Q: What does PBEsol give for Sn4C5 (C2/m, no. 12)?
A: The electronic DOS in a window of about ±0.2 eV centered on the Fermi energy is 0.567 states/eV per atom, the G_VRH is 53.52 GPa, the Young's modulus E in the Hill approximation is 140.1 GPa, the isotropic Poisson ratio (VRH) is 0.308, the longitudinal acoustic velocity (polycrystalline average) is 5.348 km s⁻¹ and the transverse acoustic velocity v_T in polycrystalline form is 2.815 km s⁻¹.